1. γ′-Co$_3$Nb, Ta-on-Nb substitution, 1 in 8: GGA-PBE density of states N(E) averaged over approximately E$_F$ ± 0.4 eV 1.009 states/eV per atom
2. rock-salt InN (Fm-3m), neutral H interstitial, 32-atom cell: PBE+D3(BJ) density of states N(E) averaged over approximately E$_F$ ± 0.4 eV 0.053 states/eV per atom
3. NiCoSi$_2$ (Pmn2$_1$), (010)-oriented surface, 10.3 Å film: DFT-LDA calculated VBM–CBM gap 0.00 eV
4. ordered Mg$_{0.25}$Zn$_{0.75}$Ge$_{0.5}$Si$_{0.5}$N$_2$ (P1): PET-MAD-S 1.6+D3(BJ) (machine-learned potential) average volume per atom 10.8 Å3/atom
5. hafnium ditelluride (HfTe$_2$) (P-3m1), freestanding sheet, 1 layer: DFT-LDA workfunction 4.99 eV
6. ω-Zr (P6/mmm), (0001) surface, 14.5 Å film: PBEsol+SOC density of states N(E) averaged over approximately E$_F$ ± 0.2 eV 1.240 states/eV per atom
7. rock-salt hafnium mononitride, neutral N self-interstitial, 32-atom cell, Hf-rich: GGA-PBEsol E$_{form}$ 6.94 eV
8. ordered In$_{0.5}$Ga$_{0.5}$Te (P6$_3$mc), freestanding sheet, 1 layer: r²SCAN+D3(BJ)-ATM cleavage energy E$_{cl}$ 0.20 J/m^2
9. ScYN$_2$ (P4/mmm), (110)-oriented surface, 9.5 Å film: GGA-PBE ionization potential (IP) 3.15 eV
10. 2H-WSSe (P63mc), sheet, 3 layers: DFT-LDA (remark: doubtful) ionization potential (IP) 3.99 eV
11. alpha-quartz GeO2 (P3121), (0001) surface, 5.6 Å film: HSE06@PBE calculated VBM–CBM gap 3.98 eV; vs experiment: bulk GeO2 (hexagonal, quartz type, P3121): band gap 6.6 eV
12. GeZrO$_4$ (Cmmm), (100)-oriented surface, 6.5 Å film: MACE-MPA-0+D3(BJ) (machine-learned potential) E$_{surf}$ 0.85 J/m^2
13. NiPd3 (Pm-3m): GGA-PBE (remark: doubtful: it includes the strain energy of another functional's geometry) mixing enthalpy (reference states: Ni and Pd, both in space group Fm-3m) 25.37 meV/atom
14. ordered CoGe$_{0.125}$Si$_{0.875}$ (R3): GFN1-xTB (tight binding) elastic constant C$_{44}$ 79.83 GPa
15. VHfSe$_4$ (C2/m): PBE+D3(BJ) lattice parameter a 13.42 Å, cell parameter along the b axis 3.534 Å, c 6.140 Å, crystal density 6.977 g/cm^3, mean NN distance 2.551 Å, ∠(a, c) of the conventional cell 116.9 deg
16. ditantalum silicide (Ta$_2$Si) (I4/mcm): GGA-PBE (remark: doubtful: it includes the strain energy of another functional's geometry) E$_{form}$ -0.55 eV per atom; vs experiment: formation enthalpy -30 kcal/mol (298 K)
17. NbHfCN (R3m), neutral B interstitial, 28-atom cell, from the pure elements: GGA-PBE (remark: doubtful: it includes the strain energy of another functional's geometry) E$_{form}$ 3.62 eV
18. scandium tantalate (ScTaO$_4$) (Cmmm), (100)-oriented surface, 10.0 Å film: GGA-PBE electron affinity χ 6.06 eV
19. Zr2CS MAX phase (P63/mmc), Se substituting for S, 1 in 8: GGA-PBEsol substitutional energy 0.81 eV
20. stannic oxide (SnO$_2$) (I-42d): r2SCAN meta-GGA (remark: doubtful: it includes the strain energy of another functional's geometry) E$_{form}$ -1.45 eV per atom; vs experiment: SnO2 (tetragonal, P42/mnm): formation enthalpy -580.7 kJ/mol (298 K)
21. antimony tritelluride (Sb$_2$Te$_3$) (R-3m), freestanding sheet, 2 layers: PBEsol+D3(BJ) electron affinity χ 4.36 eV
22. L12-ordered CuAu$_3$, Li-on-Cu substitution, 1 in 8: GGA-PBEsol substitutional energy -1.32 eV
23. WNb$_2$CN$_2$ (P3m1), P-on-N substitution (next to 6 Nb), 1 in 8: GGA-PBEsol lattice parameter a 2.958 Å, c 8.682 Å, mean dopant–neighbour distance over the 6 closest atoms 2.336 Å, ΔV/V (per-atom volumes) 3.876 %
24. ScYSi$_2$O$_7$ (C2), neutral Li interstitial, 33-atom cell: DFT-LDA (remark: doubtful: the moment doesn't fit the electron count, so bands are partly filled on this k-mesh) net spin magnetisation per cell 0.626 μ_B, highest spin moment of any atom 0.162 μ_B
25. PbZrH$_3$ (Cmcm): GGA-PBE E$_{form}$ -0.10 eV per atom
26. Co$_2$LaGeSi (I4mm): GGA-PBE average volume per atom 16.7 Å3/atom
27. AlBAs$_2$ (P-4m2), neutral vacant B site, 32-atom cell: PBE+D3(BJ) (remark: doubtful: the moment doesn't fit the electron count, so bands are partly filled on this k-mesh) net spin magnetisation per cell 0.777 μ_B, highest spin moment of any atom 0.099 μ_B
28. Sn$_2$GeSe$_6$ (C2/m), freestanding sheet, 1 layer: vdW-DF-cx ionization potential (IP) 5.88 eV
29. Al4P3As (R3m): GGA-PBEsol lattice parameter a 3.905 Å, c 76.52 Å
30. LaSO (Cmce), (110) surface, 8.1 Å film: PBEsol+D3(BJ) (remark: doubtful: it includes the strain energy of another functional's geometry) E$_{surf}$ 1.42 J/m^2
31. GaInS$_3$ (C2/m), (001)-oriented surface, 14.0 Å film: r2SCAN meta-GGA ionization potential (IP) 5.85 eV
32. wurtzite aluminum arsenide (P6$_3$mc), (10-10)-oriented surface, 14.0 Å film: r2SCAN meta-GGA E$_{surf}$ 0.77 J/m^2